{"compound": "BaRuN", "space_group": "P42/mmc", "method": "DFT (PBEsol)", "ΔE_f [eV atom⁻¹]": -0.26}